Simulation summary

Compound  Space group  Theory  Remark  Alloy formation enthalpy from the P21/c parent compounds PtI2 and PtBr2 [meV per atom]
Pt2IBr3  P1, #1  WC  doubtful: it includes the strain energy of another functional's geometry  4.680